Calculated properties

Calculations on an O atom (bonded to 2 In and 1 Zn; 3.97 Å from the defect) at interstitial H (charge -1; as H on metal; nearest metals Zn at 1.6 Å, Ga at 2.0 Å, Zn at 2.2 Å, Zn at 2.8 Å and Ga at 2.9 Å) in a-InGaZnO4 cooled at a rate of 3 × 10¹² K/s with r2SCAN (remark: such values missed their lab check; a learned potential made the glass; usually not the lowest form at this charge) yield a quadrupole coupling C_Q of ¹⁷O of 4.28 MHz and a field-gradient asymmetry η of 0.81.